Computed values

[r2SCAN+rVV10] Bi₂Ca₂Ba₂O in I4/mmm: average QTAIM charge of Ba = 1.28 e, average QTAIM charge of Ca = 1.42 e, average QTAIM charge of Bi = -1.92 e, average QTAIM charge of O = -1.55 e
[r2SCAN] YbMo6Se8 in R-3: average QTAIM atomic volume of Yb = 17.1 Å3, average QTAIM atomic volume of Mo = 14.2 Å3, average QTAIM atomic volume of Se = 26.3 Å3
[r2SCAN] MgCu₂SiTeSe₃ in Cm: K/μ = 2.46, longitudinal sound velocity = 4.44 km/s, transverse elastic wave velocity vt = 2.28 km/s, average sound velocity = 2.55 km/s, Debye characteristic temperature = 266 K, κ_min = 0.61 W m-1 K-1
[r2SCAN + SOC] KPb2CuF8 in P-1: magnitude of the valence-band spin splitting = 0.00 meV, valence-band spin-splitting coefficient α = 0.00 eV Å, magnitude of the conduction-band spin splitting = 0.00 meV, spin-splitting coefficient α for conduction electrons = 0.00 eV Å
[r2SCAN] BaNb4O6 in P4/mmm: ħω_p (intraband, unscreened) = 3.29 eV, lowest principal unscreened plasma frequency = 2.93 eV, first (lowest) plasmon energy = 13.40 eV, fraction of incident sunlight absorbed by an opaque specimen = 59 %, visible light transmittance of a 10 nm film = 37 %, hyperbolic bandwidth = 0.00 eV
[r2SCAN] Ag₃MgLa₂ in P-3m1: average QTAIM charge of La = 1.36 e, average QTAIM charge of Mg = 1.32 e, average QTAIM charge of Ag = -1.35 e
[r2SCAN+rVV10] BiLiNaRb in R3m: ΔHf = -0.5 eV per atom
[r2SCAN+U+rVV10] V₃TeI₄Cl₃ in Cm: spin splitting between the valence band edges = 0.06 eV, width of the fully spin-polarized energy window above the CBM = 1.53 eV
[r2SCAN] OsHoB₂ in Pnma: holmium 5d density of states at the Fermi energy per eV per holmium atom = 0.23, osmium 5d density of states at the Fermi energy per eV per osmium atom = 0.75, boron 2p density of states at the Fermi energy per eV per boron atom = 0.18
[r2SCAN+rVV10] PbSnBrCl3 in Cmcm: hole effective mass along the c axis = 0.26 m_e, mh* along a = 4.5 m_e
[r2SCAN+U] NpMgCsF₆ in Imma: 5p orbital population per Cs atom (occupied states) = 5.9, occupied Cs 5p band center relative to the valence band maximum = -8.27 eV, 6d orbital population per Np atom (occupied states) = 0.9, occupied Np 6d band center relative to the valence band maximum = -6.23 eV, 5f orbital population per Np atom (occupied states) = 4.2, occupied Np 5f band center relative to the valence band maximum = -0.20 eV
[r2SCAN + SOC] 2H-VTe₂: magnetocrystalline anisotropy constant = -2.27 MJ/m³, magnetocrystalline anisotropy (MCA) = -1.1 meV per magnetic atom
[r2SCAN+U] V₂CaO₄ in R3m: dNN(V–O) = 1.94 angstrom, dNN(Ca–O) = 2.17 angstrom
[r2SCAN] ordered YIr₂Sn₀.₅Ge₁.₅ in P-4m2: ε2^inter(3 eV) = 12, ε2^inter(5 eV) = 8.6
[r2SCAN] BaSrAgSn in F-43m: volume-normalised absorption cross-section of a small spherical particle in water over 400–700 nm = 19 μm²/μm³, volume-normalised absorption cross-section of a small spherical particle in water over 700–1350 nm = 6.7 μm²/μm³
[r2SCAN] Pt₄Pd₃Ta in I4/mmm: color coordinate L* = 83, color coordinate a* = 0.00, color parameter b* = 4, CIELAB chroma = 4